[PBEsol] NaAgAlBS4 (C2) (remark: doubtful: the cell and its end members may not have kept one structure): energy of mixing from Ag2AlBS4 and Na2AlBS4 in the I-4 structure = 39.73 meV/atom
[PBEsol] NaAg3Al2B2S8 (C2) (remark: doubtful: the cell and its end members may not have kept one structure): energy of mixing from Ag2AlBS4 and Na2AlBS4 in the I-4 structure = 22.99 meV/atom